Simulation summary

Within MACE-MPA-0+D3(BJ) (machine-learned potential), Rb3ClBr2 (space group P-3m1) is found to have a K0 of 14 GPa. Nb3Ru2Mo2 (space group R-3m) was studied in PBEsol, where its K0 equals 248 GPa. Within PBEsol, LaFe2Zn2C (space group P4/mmm) (remark: doubtful: the cell is unstable against strain in DFT) is found to have a K0 of 149 GPa. Within PET-OMat-S (machine-learned potential), Sr3Zn6Al3PbGe2 (space group Fmm2) is found to have a K0 of 48 GPa. Within PBEsol, MgTiZn (space group P4/nmm) is found to have a K0 of 70 GPa. Within LDA, 1T-NbSe2 (space group P-3m1) is found to have a K0 of 55 GPa. Experimentally, NbSe2 (P63/mmc) has a bulk modulus of 41 GPa. Within r²SCAN, Ba2SrMgS4 (space group P2/m) is found to have a K0 of 51 GPa. Within PBEsol, Mg2GeO4 (magnesium orthogermanate) (space group P-3m1) is found to have a K0 of 115 GPa. In the lab, Mg2GeO4 (phase not stated) shows a bulk modulus of 179 GPa. SrCoSn2Ge (space group I4mm) was studied in PBEsol, where its K0 equals 73 GPa. ordered Mg0.25Zn0.75Se (space group Cc) was studied in PET-OMAD-S (machine-learned potential), where its K0 equals 57 GPa. Within PBEsol, In4Al2P3As3 (space group P3m1) is found to have a K0 of 66 GPa. Within HSE06, MgNi5Sn (space group P4/mmm) is found to have a K0 of 139 GPa. Within HSE06, LuBiO4 (space group I41/amd) (remark: doubtful: the cell is unstable against strain in DFT) is found to have a K0 of 127 GPa. Within EAM (force field), Ag5Al4 (space group P-1) is found to have a K0 of 102 GPa. Cu4N (space group Pm-3m) (on the lattice of Co4N) was studied in PBEsol, where its K0 equals 274 GPa. Ag7Al (space group Fm-3m) was studied in HISS, where its K0 equals 96 GPa.